HSE06 run on AlAs₅Ga₄ (#119) finished: heat of formation = -0.50 eV atom⁻¹